Within LAK on r2SCAN geometries, an In atom (bonded to 6 O; 2.78 Å from the defect) at interstitial H (charge -1; as a hydroxyl; nearest metals Zn at 2.2 Å, In at 2.4 Å, In at 2.6 Å, In at 2.8 Å and Ga at 3.3 Å) in amorphous mixed oxide of indium, gallium and zinc in the atomic proportions 2:3:1 (remark: such values missed their lab check, which had only other elements; a learned potential made the glass; metals trap two of the electrons, and in HSE06 such forms are almost never as stable as charge +1) is found to have a nuclear quadrupole interaction constant C_Q(¹¹⁵In) of -380 MHz.